Calculated properties

r²SCAN+rVV10 gives MoCl5 adsorbed on a full inhibitor layer of pentanenitrile (bound by BuCN → C5H8N* + ½ H2; 2.7 per nm²), less one molecule per cell, on clean tungsten (110) surface (1.48 nm² cell) a shortest chlorine–tungsten distance, from the molecule to the surface of 2.53 Å, a shortest molybdenum–tungsten distance, from the molecule to the surface of 2.64 Å, a vertical distance of the precursor's Mo above the undisturbed layer's highest heavy atom of -0.9 Å and a total Bader charge of the adsorbed molecule of -1.92 e.